DFT results

According to GGA-PBEsol, tetragonal ordered In0.8Al0.2P (I-4m2) has a formation energy from the elements of -0.27 eV/atom.
According to GGA-PBEsol, KPN2 (Fd-3m) (remark: doubtful: two programs disagree under PBEsol) has a formation energy from the elements of -0.59 eV/atom.
At the PET-OMat-S (machine-learned potential) level, rhombohedral ordered InP0.25Sb0.75 (R3m) shows a formation energy from the elements of -0.10 eV/atom.
At the LDA level, Au5Ag4Bi (P3m1) (remark: doubtful: it includes the strain energy of another functional's geometry) shows a formation energy from the elements of 0.30 eV/atom.
At the MACE-MPA-0 (machine-learned potential) level, triclinic Ag2HgSnS2Se2 (P1) (P1 configuration, 50% heteroatomic pairs) shows a formation energy from the elements of -0.20 eV/atom.
According to r²SCAN+D3(BJ), trigonal ScBi3Sb2Te9 (P3m1) has a formation energy from the elements of -0.41 eV/atom.
According to GGA-PBEsol, monoclinic Cu2HgGeSTe3 (Cm) has a formation energy from the elements of -0.13 eV/atom.
At the r²SCAN level, trigonal RaIrPtO6 (P-31m) shows a formation energy from the elements of -1.26 eV/atom.
According to rev-vdW-DF2, monoclinic PbBiTe3 (P2_1/m) has a formation energy from the elements of -0.20 eV/atom.
According to GGA-PBEsol, hexagonal Zr3PtPdNiAl3 (P-62m) has a formation energy from the elements of -0.84 eV/atom.
According to r²SCAN+SOC, RbYbBr3 (Pm-3m) has a formation energy from the elements of -2.38 eV/atom.
At the PET-MAD-S 1.6 (machine-learned potential) level, monoclinic PtPd3P (C2/m) shows a formation energy from the elements of -0.40 eV/atom.
At the SevenNet-l3i5+D3(BJ) (machine-learned potential) level, NaLiH2S2 (Pm) shows a formation energy from the elements of -0.80 eV/atom.
At the vdW-DF2 level, trigonal Pt2NiCoAl6 (P3m1) (remark: doubtful: it includes the strain energy of another functional's geometry) shows a formation energy from the elements of -0.71 eV/atom.
At the PBEsol+D3(BJ) level, monoclinic SrHOBr (C2/m) (remark: doubtful: it includes the strain energy of another functional's geometry) shows a formation energy from the elements of -2.19 eV/atom.
According to HSE, rhombohedral Li2CaMgCl6 (R3) has a formation energy from the elements of -2.11 eV/atom.
According to GGA-PBEsol, Y2Au6Al (C2/m) (remark: doubtful: it relaxed to a cell whose proportions differ from the given one's by over 8%) has a formation energy from the elements of -0.67 eV/atom.
At the PET-MAD-S 1.6 (machine-learned potential) level, rhombohedral Hf5N4 (R-3m) shows a formation energy from the elements of -1.70 eV/atom.
At the HSE level, Fe2As2O7 (P21/c) (remark: doubtful: it includes the strain energy of another functional's geometry) shows a formation energy from the elements of -1.39 eV/atom.
At the GGA-PBEsol level, tetragonal TaMnRu6 (P4/mmm) shows a formation energy from the elements of -0.02 eV/atom.
At the GGA-PBEsol level, orthorhombic ordered AgGaSe0.5Te1.5 (Fmm2) shows a formation energy from the elements of -0.09 eV/atom.
According to PET-OMat-S (machine-learned potential), hexagonal Lu3InN2 (P6_3/mmc) has a formation energy from the elements of -1.41 eV/atom.
At the HSE level, PdCu4Ni2 (P-1) shows a formation energy from the elements of 0.04 eV/atom.
According to r²SCAN+rVV10, Mo2Ti2S3Te5 (P3m1) has a formation energy from the elements of -0.72 eV/atom.
At the r²SCAN level, tetragonal Nb2MoAl (P4_2/mmc) shows a formation energy from the elements of -0.16 eV/atom.
At the SevenNet-0 (machine-learned potential) level, monoclinic Ga3Al2N4As (Cm) shows a formation energy from the elements of -0.58 eV/atom.
According to BLYP+D3, rhombohedral BaAl2SnO6 (R-3) (remark: doubtful: it includes the strain energy of another functional's geometry) has a formation energy from the elements of -2.76 eV/atom.
According to r²SCAN+rVV10, tetragonal ZrTi4Co (P4/mmm) has a formation energy from the elements of -0.10 eV/atom.
According to r²SCAN, orthorhombic SrAgAs (Immm) has a formation energy from the elements of -0.77 eV/atom.
According to r²SCAN+D3(BJ)-ATM, monoclinic Ca2Sb2O7 (P2_1) has a formation energy from the elements of -2.30 eV/atom.
According to HSE, cubic NiAgAs (F-43m) has a formation energy from the elements of 0.08 eV/atom.
According to SevenNet-l3i5 (machine-learned potential), tetragonal Hf3NbO8 (P-4m2) has a formation energy from the elements of -3.19 eV/atom.